Calculated properties

PtTeSeS3 [P1] / r2SCAN+D3(BJ) / bulk modulus B$_{0}$: 31 GPa